r2SCAN predicts that an indium dopant on an aluminum site in AlCuIrNb (F-43m) (1 out of 8) has an a of 6.185 Å, an average nearest-neighbor distance at the 8-coordinate dopant site of 2.763 Å and a change in cell volume per atom of 1.206 %.